Computed values

thermal atomic layer deposition of Co on Co(0001) using CoCl$_{2}$, NH$_{3}$ and H$_{2}$, pulsed in that order, doses: 10 Pa for 2 s then 100 Pa for 10 s then 100 Pa for 10 s, with 5 s purges / a mean-field microkinetic model on optB88-vdW//rev-vdW-DF2 (worse than guessing on published processes) (remark: this model missed its lab check; growth may be false or begin too cold, as the functionals may put it too far downhill; self-limited growth) / net growth per cycle (GPC) of Co at 200 °C: 0.33 atoms/nm² / net growth per cycle (GPC) of Co at 300 °C: 0.50 atoms/nm²
thermal ALD of CoSi2 on Si-terminated CoSi2(111) from Co(iPr-amd)2, then SiHCl3, then H2, doses: 10 Pa for 2 s then 100 Pa for 10 s then 100 Pa for 10 s, with 5 s purges, iPr-amd: N,N'-diisopropylacetamidinate / a mean-field microkinetic model on r2SCAN+rVV10//rev-vdW-DF2 (worse than guessing on published processes) (remark: this model missed its lab check; growth from the precursor alone may be false; the precursor already loosens a ligand as it lands; the model has no sink for the precursor's carbon, so any that stays limits growth; the precursor may be bound too weakly, as this method favours another spin; saturation is unsure, as dense layers rebuild the surface; no growth of CoSi2, with solid C favoured; that may be false, as this functional puts deposition too far uphill) / net growth per cycle (GPC) of Co at 100 °C: 0.00 atoms/nm² / net growth per cycle (GPC) of Si at 100 °C: 0.00 atoms/nm²
CoSi thermal ALD recipe (first pulse: Co(acac)3, second pulse: SiH$_{4}$, substrate: Co/Si-terminated CoSi(100)), doses: 10 Pa for 2 s then 100 Pa for 10 s, with 5 s purges, acac: acetylacetonate / a mean-field microkinetic model on optB88-vdW//rev-vdW-DF2 (worse than guessing on published processes) (remark: this model missed its lab check; the model has no sink for the precursor's carbon, so any that stays limits growth; no growth of CoSi, with solid SiO2 favoured; that may be false, as this functional puts deposition too far uphill) / net growth per cycle (GPC) of Co at 200 °C: 0.00 atoms/nm² / net growth per cycle (GPC) of Si at 200 °C: 0.00 atoms/nm² / net growth per cycle (GPC) of Co at 300 °C: 0.00 atoms/nm² / net growth per cycle (GPC) of Si at 300 °C: 0.00 atoms/nm²